| Formula | Space group | Case | Theory | Remark | Result | observed |
|---|---|---|---|---|---|---|
| hexagonal ordered Pd₂Ge₀.₅Si₀.₅ | P6̄m2, No. 187 | - | DFT (r2SCAN) | doubtful: it includes the strain energy of another functional's geometry | heat of formation -0.42 eV/atom | - |
| Ru2Co2Ni | R3m | - | DFT (r2SCAN) | - | net spin moment 0.94 μB per atom | - |
| hexagonal Nb₃CN₂ | P6̄m2, No. 187 | ε_biax = -4.5% in the (0001) plane | DFT (PBE) | - | strain perpendicular to the (0001) plane 1.613 % | - |
| monoclinic HgMnTe₂ | Cm, No. 8 | - | DFT (PBEsol) | - | harmonic average of the effective mass of holes over crystal directions 0.432 m0; maximum site-projected spin moment 4.088 μ_B | - |
| orthorhombic SnSrZr₂O₆ | Amm2, No. 38 | - | MACE-MPA-0 (machine-learned potential) | - | minimum optical phonon frequency ω_min at the Γ point (imaginary modes negative) -97.95 1/cm | - |
| WSeTe | P63mc | - | MACE-MPA-0+D3(BJ) (machine-learned potential) | - | volume 22.4 Å^3/atom | - |
| monoclinic Zn₂SnGeN₄ | Pc, No. 7 | under 7.5 GPa | PBE+D3(BJ) | - | computed band gap 1.16 eV | - |
| tetragonal ordered InSb₀.₅P₀.₅ | P4̄m2, No. 115 | - | DFT (PBE) | doubtful | Voigt–Reuss–Hill shear modulus 20.71 GPa; Hill Young's modulus E_H 54.01 GPa; C11 72.24 GPa; C12 30.44 GPa; C13 34.77 GPa; C33 68.16 GPa | - |
| rhombohedral CdZnSSe | R3m, No. 160 | - | DFT (PBE) | - | bulk modulus B 55 GPa | - |
| trigonal InScMn₂O₆ | P3̄m1, No. 164 | -3.6% equibiaxial strain in (0001), other strain components zero | PET-OMat-S (machine-learned potential) | - | strain-induced change in total energy 39.90 meV atom⁻¹; average in-plane stress (σ_xx + σ_yy)/2 (tensile > 0) -16.32 GPa | - |
| hexagonal BaTiIr₆Si₄ | P6/mmm, No. 191 | - | SCAN | doubtful: it includes the strain energy of another functional's geometry | heat of formation -0.58 eV/atom | - |
| Na4IrO4 | I4/m | - | DFT (r2SCAN) | doubtful: it includes the strain energy of another functional's geometry | heat of formation -1.37 eV/atom | - |
| trigonal LaSc₂N₃ | P3̄m1, No. 164 | - | DFT (PBEsol) | - | Voigt–Reuss–Hill shear modulus 109.0 GPa; Hill Young's modulus E_H 269.5 GPa; C11 289.8 GPa; C12 95.37 GPa; C13 99.41 GPa; C33 374.0 GPa | - |
| SbSeI | Pnma | +2.4% biaxial strain in the (100) plane | PBE+D3(BJ) | - | longest Sb bond length in the first coordination shell 3.166 angstrom; strain perpendicular to the (100) plane -1.887 % | - |
| tetragonal In₂AlN₂Sb | I4̄m2, No. 119 | - | PET-MAD-S 1.6 (machine-learned potential) | without LO-TO splitting | highest optical phonon frequency at Γ 654 1/cm | - |
| orthorhombic MgV₂O₅ | Cmcm, No. 63 | - | PBE+U | - | heat of formation -2.64 eV/atom | - |
| B20 CoSi | P2₁3, No. 198 | - | PET-OMat-S (machine-learned potential) | - | longitudinal acoustic velocity (polycrystalline average) 7.485 km s⁻¹; transverse acoustic velocity v_T in polycrystalline form 4.178 km s⁻¹; Debye temperature (elastic) 625.3 K | Debye temperature = 625 K (B20, from elastic constants) |
| Hg-1223 (HgBa₂Ca₂Cu₃O₈) | - | - | optB88-vdW | doubtful | electronic DOS in a window of about ±0.4 eV centered on the Fermi energy 0.141 states/eV per atom | - |
| tetragonal BaTiO₂S | P4/mmm, No. 123 | - | DFT (r2SCAN) | - | effective mass of electrons 0.43 m0 | - |
| Ta2RuN3 | P-6 | - | MACE-MPA-0 (machine-learned potential) | - | heat of formation -0.47 eV/atom | - |
| tetragonal BaFe₂As₂ | I4/mmm, No. 139 | ε_biax = -0.5% in the (001) plane | DFT (PBE) | doubtful | strain perpendicular to the (001) plane 0.642 % | - |
| hcp Cu | - | +2% equibiaxial strain in (0001), other strain components zero | PET-OMAD-S (machine-learned potential) | without LO-TO splitting | highest optical phonon frequency at Γ 242 1/cm | - |
| trigonal Mg₃SeTe₂ | P3m1, No. 156 | - | DFT (PBE) | - | heat of formation -0.98 eV/atom | - |
| bcc As | - | - | DFT (PBEsol) | - | electronic DOS in a window of about ±0.2 eV centered on the Fermi energy 0.518 states/eV per atom; average Fermi velocity 14.98 10⁵ m/s | - |
| tetragonal InScAl₂O₆ | I4̄2m, No. 121 | fixed YScAl₂O₆ cell | DFT (PBEsol) | - | harmonic average of the effective mass of holes over crystal directions 0.926 m0 | - |
| monoclinic Pd₃IrPt₂Ge₃ | Pm, No. 6 | - | DFT (r2SCAN) | - | lattice parameter a 6.353 angstrom; b-axis length 3.747 angstrom; length of lattice vector c 6.360 angstrom; calculated density 13.44 g/cc; ⟨d_NN⟩ 2.489 angstrom; lattice angle β of the conventional cell 114.0 ° | - |
| FePtNi | P3m1 | +3% biaxial strain in the (0001) plane | DFT (PBEsol) | - | strain perpendicular to the (0001) plane -2.105 % | - |
| rhombohedral Pb₃ZnTe₄ | R3̄m, No. 166 | - | DFT (PBE) | - | heat of formation -0.32 eV/atom | - |
| trigonal Sn₄PtSe₁₀ | P3̄m1, No. 164 | - | vdW-DF-cx | doubtful: it includes the strain energy of another functional's geometry | heat of formation -0.36 eV/atom | - |
| trigonal Hf₃Mo₂WC₃N₃ | P31m, No. 157 | ε_biax = +2% in the (0001) plane | MACE-MPA-0 (machine-learned potential) | - | strain-induced change in total energy 12.80 meV atom⁻¹; average in-plane stress (σ_xx + σ_yy)/2 (tensile > 0) 8.788 GPa | - |
| Zr3TiSnAl3 | Pm | - | DFT (PBEsol) | doubtful: it includes the strain energy of another functional's geometry | heat of formation -0.43 eV/atom | - |
| hexagonal TiSiC₂ | P6₃mc, No. 186 | - | DFT (r2SCAN) | - | effective mass of electrons 0.41 m0 | - |